Task: estimate the r²SCAN result for MgCd2S3 [Imm2, orthorhombic] (remark: signs depend on the cell's orientation).
Answer: electrons' part of the Pockels coefficient (r13) 1.57 pm/V, electrons' part of the Pockels coefficient (r51) 1.58 pm/V, electrons' part of the Pockels coefficient (r42) -1.57 pm/V, electrons' part of the Pockels coefficient (r23) -1.57 pm/V and electrons' part of the Pockels coefficient (r33) -0.02 pm/V

Q: What does r²SCAN give for K3SbO3 [P213]?
A: The mean phonon frequency (K) is 130 cm-1, the mean phonon frequency (Sb) is 162 cm-1 and the mean phonon frequency (O) is 340 cm-1.